Formula & Symmetry & Method & Computed band gap [eV] & observed \\
\hline
HgAlSbTe & Pmm2 & HSE06 & 0.3 & - \\
HfNb & Pm-3m & r2SCAN & 0.0 & HfNb (phase not stated): band gap 0 eV (a metal, no gap) \\